Simulation summary

Calculations on LiZnCl3 (space group C2/m) with optPBE-vdW (remark: doubtful: it includes the strain energy of another functional's geometry) yield a ΔH_f of -1.60 eV atom⁻¹. Calculations on hexagonal TaRu3 (space group P63/mmc) with rVV10 yield a ΔH_f of -0.18 eV atom⁻¹.